Calculated properties

Calculations on amorphous As39Sb20Se24.6Te16.4 with HSE06 (remark: a learned potential made the glass) yield a computed band gap excluding tail states of 1.60 eV.